1. dissociation of SiF2I2* into SiF2I* and I* on Si-terminated hexagonal MoSi2(10-11): RPBE//rev-vdW-DF2 ETS relative to the gas-phase reactant 0.78 eV
2. bare TiC(100), ordered monolayer of the thiol C8H18S (R-SH → RS* + ½ H2, R = octyl), 4.29 molecules per nm², 2 per cell: rev-vdW-DF2 (remark: this kind of calculation missed its lab check; such tilts were far too large) mean θ_tilt (tail axis to surface normal) 46 degrees
3. Cr at the Σ11 (113)[1-10] symmetric tilt grain boundary in bcc Mo, substituting on the most compressed Mo site, one solute atom per 0.99 nm²: r2SCAN (remark: this method missed its lab check) solute segregation energy, referenced to a substitutional site in bulk Mo (negative values favour segregation) -0.78 eV
4. Al3Ru2 [No. 139], Br_{i} center, p(HBr) = p(H2) = 1 bar, assuming no compound formation: r2SCAN (remark: not checked against measurements; the small cell strains the interstitial, raising its energy) base-10 logarithm of the solid solubility of bromine at 100 °C in atoms per matrix atom -98.5, base-10 logarithm of the solid solubility of bromine at 400 °C in atoms per matrix atom -57.3, base-10 logarithm of the solid solubility of bromine at 800 °C in atoms per matrix atom -38.1
5. bare AlN(10-10), etch step *Al + *NH2 + HF(g) → *Al-F + NH3(g) (HF turning NH2 into NH3; once the site has reacted with 2 HF), 0.93 nm² cell: r2SCAN+rVV10 (remark: not checked against measurements) reactant adsorption energy (negative if bound) -1.31 eV, overall reaction energy (isolated reactants to isolated products) -0.70 eV
6. hydrolysis of Si(CH3)3–NHSiH3 (a cluster mimicking SiCN) at the Si–N bond promoted by NH3(aq), 3 additional explicit H₂O, etchant at 1 mol L⁻¹, associative reaction path: LC-ωPBE-D3(BJ)/SMD//B3LYP-D4 (remark: this method missed its lab check) reactant-complex free energy at 25 °C, referenced to the free reactants 27.8 kJ mol⁻¹, ΔG_TS1 relative to the sum of the isolated reactants (Si–O bond making, T = 25 °C) 115.8 kJ mol⁻¹, ΔG(separated reactants → intermediate adduct) at 25 °C 110.1 kJ mol⁻¹, product-complex free energy at 25 °C, referenced to the free reactants -6.1 kJ mol⁻¹
7. HZO (HfZrO4) [No. 7], Al_{Zr}-La_{Hf}, polar orthorhombic phase, Hf and Zr in alternate (001) planes, charge -2, atom: O with 1 Al at 1.81 Å, 1 Zr at 2.06 Å and 1 La at 2.41 Å, 1.8 Å from the defect: r2SCAN ΔSCF (remark: such values missed their lab check) oxygen 1s core-electron binding energy minus its value at the same site in the defect-free lattice -0.66 eV, O 1s BE shift referenced to the mean over O sites in the pristine host -0.88 eV, O 1s BE shift due to initial-state effects, relative to the same lattice site in the pristine bulk -0.81 eV, screening contribution to the O 1s binding-energy shift with respect to the corresponding site in the pristine crystal 0.15 eV
8. beta-gallia [No. 12], Ir_{Ga} center, most favourable atomic arrangement for each defect charge: r2SCAN (remark: the supercell may bias an open shell's anisotropy; not checked against measurements) gradient of formation energy against tensile biaxial strain, (001) plane, charge +1, p-type limit (EF at VBM) -50 meV/%, formation energy change per unit tensile strain under [100] uniaxial stress, q = +1, EF at the valence band maximum 7 meV/%